* rhombohedral Sc₂InAlN₄ (R3̄m), +1.5% biaxial strain in the (0001) plane: r²SCAN V/N 11.2 Å^3/atom
* tetragonal CaHfPt₂Al (I4̄m2): r²SCAN V/N 20.6 Å^3/atom
* monoclinic N₂SeS₂O₂ (C2/c), at 1.5 GPa: HSE06+D3(BJ) (remark: without LO-TO splitting) ω_max(Γ) 1272 cm^-1
* trigonal Ti₃WC₂As₂ (P3m1): PBEsol (remark: doubtful) bulk resistivity at room temperature 31.4 μΩ cm
* cubic Li₃Cu (Fm3̄m): HSE06 (remark: doubtful: it includes the strain energy of another functional's geometry) enthalpy of formation 0.02 eV atom⁻¹
* orthorhombic W₂CoPt (Pmm2): AM05 computed band gap 0.00 eV
* rhombohedral GaAlSe₃ (R3c): r²SCAN (remark: without LO-TO splitting) ω_max(Γ) 306 cm^-1
* HfZr2N (Immm): PET-MAD-S 1.6 (machine-learned potential) V/N 18.2 Å^3/atom